At the rev-vdW-DF2 level, the reaction NiCp(NO)* → Ni(Cp)* + NO* on Al-terminated Ni2Al3(10-11) (remark: this method puts whole depositions too far uphill) shows a reaction energy (each species adsorbed separately) of -2.36 eV.

According to r2SCAN+rVV10//rev-vdW-DF2, the reaction HCOOH* → HCO* + OH* on Ir(111) precovered with 1.9 hfac per nm² (1.61 nm² cell, hfac: hexafluoroacetylacetonate) (remark: not checked against measurements; the layer rearranges into a higher form than its reference, and a lower one may exist) has a reaction energy (each species adsorbed separately) of -0.03 eV.

At the RPBE//r2SCAN+rVV10 level, the etch step (*N)2SiF2 + HCl(g) + NH3(g) → (*N)SiClF2 + *NH + NH3(g) (HCl breaking the Si-N back bond, with NH3 as the proton's relay; once the site has reacted with 1 HF; the site also has a dative bond to *NH2) on β-Si3N4(0001) with NH2 and NH coverages of 6.0 and 6.0 nm⁻² (supercell cross-section 1.50 nm²) (remark: not checked against measurements; other bonds change too) shows a reaction energy (from the separated reactants to the separated products) of -0.59 eV, a reaction energy (from the separated reactants to the separated products, at the best site found) of -0.93 eV and a reaction energy (from the separated reactants to the adsorbed products, before desorption) of 0.04 eV.

At the HSE06-D3(BJ)//r2SCAN+rVV10 level, the ligand transfer F* + TiCl4 → Cl* + TiFCl3, which hands Cl to a top Sc atom (originally bonded to 5 F; already with 1 Cl in place of as many F) on fivefold-coordinated site on ScF3(100) (1.62 nm^2 surface supercell) (remark: not checked against measurements; other bonds change too) shows a reaction energy (from the separated reactants to the separated products) of -0.01 eV.

At the RPBE//rev-vdW-DF2 level, the reaction Ru(dmbd)(CO)3* + O* → Ru(CO)3* + CH3C(CH2)C(CH3)CH2O* on Ru(10-15) (dmbd: 2,3-dimethylbutadiene) (remark: this method puts whole depositions too far uphill) shows a reaction energy (each species adsorbed separately) of -0.19 eV.

According to rev-vdW-DF2, the reaction CH3C(CH)(CH2)NH2* → CH3C(C)(CH2)NH2* + H* on Pt(111) (remark: not checked against measurements) has a reaction energy (each species adsorbed separately) of 0.03 eV.

According to PBE0-D3(BJ) on r2SCAN+rVV10 geometries, the reaction Ge-O + NH3 → Ge-NH2 + H-O of one molecule with one Ge-O bond in amorphous GeO2 (at one 1.76 Å bond picked as typical, with the attacked Ge bonded to O at 1.74, O at 1.75, O at 1.76 and O at 1.77 Å, and the leaving O to 2 Ge at an angle of 126° to the bond) (remark: the same calculation in r2SCAN+rVV10 missed its lab check on reaction energies; a learned potential made the glass; other bonds change too; the attacked bond doesn't fully break) has a reaction energy (from the free gas and the empty glass, negative if favourable) of 0.27 eV.

At the optB88-vdW//rev-vdW-DF2 level, CH3NC(CH2)NCH3* dissociating to CH3NC(CH2)NCH2* + H* on Al/Cu-terminated θ-CuAl2(101) (remark: not checked against measurements) shows a reaction energy (each species adsorbed separately) of 0.15 eV.

According to RPBE//r2SCAN+rVV10, the etch step (*GeH)(*Si)2SiH + F2(g) → (*GeH)(*Si)SiHF + *SiF (F2 breaking the Si-Si back bond) on H/Si0.5Ge0.5(100)-(2×1) at a coverage of one H on each dimer atom (silicon atom with starting bonds of 1.49 Å to hydrogen, 2.35 and 2.36 Å to silicon and 2.46 Å to germanium, losing the 2.36 Å bond, 1.22 nm² simulation cell) (remark: not checked against measurements; one random arrangement of the alloy) has a reaction energy (from the separated reactants to the product) of -6.16 eV.

According to r2SCAN+rVV10, the etch step (*O)(*Si)(*SiF)SiF + F(g) → (*O)(*SiF)SiF2 + *Si• (F• breaking the Si-Si back bond; O inserted in one of its back bonds) on Si(100)-(2×1), with one F on each dimer atom (1.18 nm² cell) (remark: not checked against measurements; its electronic state is in doubt) has a reaction energy (from the separated reactants to the product) of -4.47 eV.

At the RPBE//rev-vdW-DF2 level, Hf(NH)I3* → HfI3* + NH* on Hf/N-terminated HfN(100) (remark: this method puts whole depositions too far uphill) shows a reaction energy (each species adsorbed separately) of 1.93 eV.

According to optB88-vdW//rev-vdW-DF2, the dissociation of adsorbed AlH(CH3)2 into adsorbed Al(CH3)2 and H on CH3-precovered Al/Ni-terminated NiAl(110) (7.5 CH3/nm²) (cell cross-section 0.94 nm^2) (remark: this method puts whole depositions too far uphill; the layer rearranges into a lower form than its reference; an adsorbed state may be short-lived; the layer rearranges into a higher form than its reference, and a lower one may exist; the layer has a lower arrangement that the search missed) has a reaction energy (each species adsorbed separately) of -0.11 eV.

At the rev-vdW-DF2//r2SCAN+rVV10 level, the reaction SiH2Cl* → SiHCl* + H* (decomposition of an adsorbed fragment; the group's H moves to a surface Ge atom that is two bonds from its site, and its Si atom bonds to a surface Ge atom that is two bonds from its site) at the two atoms of one dimer (Ge-SiH2Cl and Ge-Cl) on otherwise clean Ge(001)-2x1 strained in plane by −3.0% (periodic surface cell, 2.41 nm²) (remark: not checked against measurements; a state with two lone dangling bonds may have a lower, spin-polarized form) shows a reaction energy of 0.47 eV.

According to optB88-vdW//rev-vdW-DF2, the decomposition Si(CH3)2(CHCH2)* → Si(CH3)2* + CH2CH* on CuAl(001) in its η2 phase (Al/Cu-terminated, axes b < c < a) (remark: not checked against measurements) has a reaction energy (each species adsorbed separately) of 0.70 eV.

According to rev-vdW-DF2, the surface reaction SiH2Cl2_ad → SiHCl2_ad + H_ad on Si-terminated Mo3Si(110) in the presence of 7.4 coadsorbed Br per nm² (cell cross-section 1.35 nm^2) (remark: not checked against measurements; an adsorbed state may be short-lived) has a reaction energy (each species adsorbed separately) of 0.90 eV.

At the RPBE//r2SCAN+rVV10 level, the reaction Si3H8(g) → SiH(SiH3)2* + H* (dissociative adsorption; SiH(SiH3)2 goes to the Sn atom and H to the Ge atom) at neighbouring atoms of two dimers in one row (bare Ge and bare Sn) on clean (001) surface of germanium with 2×1 periodicity (periodic surface cell, 2.56 nm²) (remark: not checked against measurements; a state with two lone dangling bonds may have a lower, spin-polarized form) shows a reaction energy (from the separated reactants to the product) of -0.20 eV.

According to rev-vdW-DF2 on r2SCAN+rVV10 geometries, the reaction La-O + HCl → La-Cl + H-O of one molecule with one La-O bond in amorphous-phase La2Si2O7 (at one 2.16 Å bond selected for low product energy, attacked La coordinated by 6 O, leaving O by 3 La, La–O–La angles of 127° and 138° to the breaking bond) (remark: the same calculation in r2SCAN+rVV10 missed its lab check on reaction energies; a learned potential made the glass; other bonds change too; the search is unsure in glasses with a metal; the molecule falls apart with no barrier; the attacked bond doesn't fully break) has a reaction energy (from the free gas and the empty glass, negative if favourable) of -1.70 eV.

According to PBE0-D3(BJ) on r2SCAN+rVV10 geometries, the reaction Hf-O + NH3 → Hf-NH2 + H-O of one molecule with one Hf-O bond in amorphous-phase La2Hf2O7 (lowest value found among bonds of this type) (remark: the same calculation in r2SCAN+rVV10 missed its lab check on reaction energies; a learned potential made the glass; the search is unsure in glasses with a metal; the attacked bond doesn't fully break) has a reaction energy (from the free gas and the empty glass, negative if favourable) of -0.12 eV.

At the RPBE//rev-vdW-DF2 level, the elementary step Al(CH3O)(CH3)* → Al(CH3)* + CH3O* on the Al-terminated D0₂₃-ZrAl3(110) slab (remark: this method puts whole depositions too far uphill) shows a reaction energy (each species adsorbed separately) of 0.11 eV.

According to RPBE//r2SCAN+rVV10, the etch step Br2(g) → 2 Br (each on 1 Ga) (Br2 breaking its Br-Br bond) on clean GaSb(110) surface (supercell cross-section 1.58 nm²) (remark: not checked against measurements) has a reaction energy (from the separated reactants to the product) of -1.97 eV.

According to ωB97M-V//r2SCAN+rVV10, the ligand transfer F* + TiCl4 → Cl* + TiFCl3, which hands Cl to a top Ga atom (originally bonded to 3 N and 3 F) on GaN(0001) at θ(F) = 0.75 ML with respect to top-layer Ga (1.40 nm^2 surface supercell) (remark: not checked against measurements; the polar slab has an unscreened field) has a reaction energy (from the separated reactants to the separated products, in the surface's lowest form found) of -0.71 eV.

According to PBE0-D3(BJ) on r2SCAN+rVV10 geometries, the reaction Ti-O + HCl → Ti-Cl + H-O of one molecule with one Ti-O bond in amorphous-phase TiO2 (mean value for 3 representative bonds) (remark: the same calculation in r2SCAN+rVV10 missed its lab check on reaction energies; a learned potential made the glass; the search is unsure in glasses with a metal; many such bonds gave no path; at some sites the attacked bond doesn't fully break) has a reaction energy (from the free gas and the empty glass, negative if favourable) of 1.12 eV.

At the HSE06-D3(BJ)//r2SCAN+rVV10 level, the reaction O-H* + O-TiI3* → (O)2TiI2* + HI (later ligand exchange; following O-H* + TiI4 → O-TiI3* + HI; the grafted Ti is bonded to one O and one OH of the surface) on amorphous SiO2 with 4.1 OH/nm² (periodic surface cell, 1.45 nm²) (remark: not checked against measurements; one patch of a glass that a learned potential made) shows a reaction energy (to the separated products) of 0.53 eV, a reaction energy (to the adsorbed products, before desorption) of 0.19 eV and a desorption energy of the gaseous product of 0.35 eV.

At the r2SCAN+rVV10//rev-vdW-DF2 level, the reaction MoOCl4* → MoCl4* + O* on Mo(110) precovered with 10.7 CO per nm² (1.12 nm² cell) (remark: this method puts whole depositions too far uphill; a pose with a barely broken bond is lower; an adsorbed state may be short-lived; it may split as it lands; a ligand has nearly left the adsorbed molecule) shows a reaction energy (each species adsorbed separately) of -1.93 eV.

At the optB88-vdW//rev-vdW-DF2 level, the SiBr2I* → SiBrI* + Br* step on ZrSi2(021) with Si termination and axes c < a < b (remark: not checked against measurements) shows a reaction energy (each species adsorbed separately) of -0.80 eV.

According to r2SCAN+rVV10//rev-vdW-DF2, cyclo[C(CH3)N(CH3)SiHN(CH3)]* → SiHN(C(CH3)(NCH3))(CH3)* over the (111)-oriented Ni surface (remark: not checked against measurements) has a reaction energy (each species adsorbed separately) of -0.55 eV.

At the r2SCAN+rVV10//rev-vdW-DF2 level, SiH4* → SiH3* + H* on Rh(111) precovered with 11.9 F/nm² (cell cross-section 1.01 nm^2) (remark: not checked against measurements; it may split as it lands; an adsorbed state may be short-lived; the slab's lower magnetic state isn't used) shows a reaction energy (each species adsorbed separately) of 0.53 eV.

At the HSE06-D3(BJ)//r2SCAN+rVV10 level, the reaction InCH3(g) + H* → InH(CH3)* (insertion in a surface bond) at a surface Al atom on H-covered AlN(0001) surface (θ_H = 0.75 ML, cell area 1.00 nm²) (remark: not checked against measurements; other bonds change too) shows a reaction energy (from the separated reactants to the product) of -2.85 eV.

According to RPBE//rev-vdW-DF2, the reaction Mo(PF3)4* → Mo(PF3)3* + PF3* on Mo/Si-terminated tetragonal MoSi2(110) (remark: this method puts whole depositions too far uphill; a ligand is bound by another atom than usual) has a reaction energy (each species adsorbed separately) of -1.37 eV.

At the rev-vdW-DF2 on r2SCAN+rVV10 geometries level, the reaction In-O + HCl → In-Cl + H-O of one molecule with one In-O bond in amorphous-phase In2O3 (for a single typical 2.24 Å bond, target In 6-fold coordinated by O, leaving O 4-fold by In at 90°, 110° and 167° to the bond) (remark: the same calculation in r2SCAN+rVV10 missed its lab check on reaction energies; a learned potential made the glass; other bonds change too; the search is unsure in glasses with a metal; the molecule falls apart with no barrier; includes a lasting rearrangement of the glass) shows a reaction energy (from the free gas and the empty glass, negative if favourable) of 1.86 eV.

According to r2SCAN on r2SCAN+rVV10 geometries, the reaction P-O + CH3OH → P-OCH3 + H-O of one molecule with one P-O bond in Si32P4O74 supercell representing PSG with Si/P = 8 (for one 1.58 Å P–O bond chosen for a low-energy transition state, attacked P bonded to 4 O, leaving O bonded to 1 P and 1 Si with a bond angle of 137°) (remark: the same calculation in r2SCAN+rVV10 missed its lab check on reaction energies; the glass is a bond-switching model) has a reaction energy (from the free gas and the empty glass, negative if favourable) of 0.00 eV.

According to RPBE//rev-vdW-DF2, the surface reaction Si3H8(ads) + F(ads) → SiH3SiH2SiH2(ads) + HF(ads) on Si-terminated HfSi(210) (lattice parameters b < c < a) (remark: not checked against measurements; an adsorbate has partly split) has a reaction energy (each species adsorbed separately) of 1.02 eV.